Computed values

Within revPBE+D3, covellite CuS (P63/mmc) is found to have a magnetization M of 0.00 μB/atom.